| compound | symmetry | system | lab value | method | remark | result |
|---|---|---|---|---|---|---|
| Cu2GaAlS3Se | #1 | - | - | PBEsol | - | E_form -0.68 eV per atom |
| BaPtZnIn | #160 | +1.5% [0001] uniaxial strain, lateral dimensions fixed | - | r²SCAN | without LO-TO splitting | maximum zone-center phonon frequency (no LO-TO splitting) 182 cm^-1 |
| anti-NiAs-type NbN | - | under uniaxial strain of +1.6% in the [0001] direction | - | HSE12 | - | DOS within ~0.2 eV of E_F 0.106 states/eV per atom; ΔE vs. the undeformed cell 5.662 meV per atom; uniaxial stress (tension positive) 10.66 GPa |
| Fe4RuIrAl6 | #139 | - | - | r²SCAN | doubtful | cell volume per atom 12.7 Å³ per atom |
| SrIrAl4Si2 | #123 | - | - | r²SCAN | - | electrical resistivity at 300 K 28.8 μΩ·cm |
| Mg3BN3 | #123 | P = 4 GPa | - | LDA | - | calculated lowest direct bandgap 0.488 eV |
| ordered In0.5Al0.5P | #115 | biaxial ε_∥ = +3%, (100) plane | In0.5Al0.5P (alloy, F-43m): smallest direct gap 2.61 eV (film, 6e+17 carriers per cm³, p-type cladding layer in laser structure, photoreflectance) | QSGW | - | calculated lowest direct bandgap 2.052 eV |
| Sc2SiSe | #123 | - | - | PBEsol | - | calculated VBM–CBM gap 0.00 eV |
| Fr2NbSeCl5 | #107 | - | - | PBEsol | - | cell volume per atom 31.8 Å³ per atom |
| LiNiH3 | Pm-3m | - | - | r²SCAN | - | DOS within ~0.2 eV of E_F 0.140 states/eV per atom |
| MoGeSi | #12 | - | - | OFR2 | - | DOS within ~0.2 eV of E_F 0.111 states/eV per atom |
| CaPtMnSi2 | #119 | - | - | PBEsol | - | S-wave velocity of the polycrystalline material 3.076 km s⁻¹; θ_D^el 403.4 K |
| Ca2SnGeAs4 | I-4 | - | - | TM | doubtful: it relaxed to a cell whose proportions differ from the given one's by over 8% | E_form -0.50 eV per atom |
| Mg8Cu2AlZn | #89 | - | - | HISS | - | cell volume per atom 19.4 Å³ per atom |
| wurtzite ZnO | #186 | biaxially strained by -2.25% in the (10-10) plane, cell otherwise fixed | unstrained ZnO (P63mc): band gap 3.37 eV (300 K) | HSE06 | - | calculated VBM–CBM gap 2.60 eV |
| CdZn3Te3Se | Pmm2 | - | - | MS0 | - | cell volume per atom 28.4 Å³ per atom |
| SrP4 | #14 | - | - | r²SCAN | - | hole effective mass m_h* harmonically averaged over directions 0.461 m0 |
| Li2GeI4 | C2/m | - | - | HISS+SOC | - | calculated VBM–CBM gap 2.87 eV |
| ordered Mg0.5Cd0.5S | #123 | - | - | r²SCAN | - | cell volume per atom 19.1 Å³ per atom |
| YCo2Ni2Sn | #65 | - | - | HSE06 | - | calculated VBM–CBM gap 0.00 eV |
| CsMgBr3 | #194 | with the lattice vectors of CsMgI3 | - | PET-OMat-S (machine-learned potential) | without LO-TO splitting | maximum zone-center phonon frequency (no LO-TO splitting) 263 cm^-1 |
| AgIn2PSe2 | #119 | - | - | CAM-B3LYP | - | calculated lowest direct bandgap 3.489 eV |
| HgAlSCl | #156 | - | - | PET-MAD-S 1.6+D3(BJ) (machine-learned potential) | - | E_form -1.10 eV per atom |
| MgCd3ZnTe5 | #160 | - | - | SOGGA | - | E_form -0.40 eV per atom |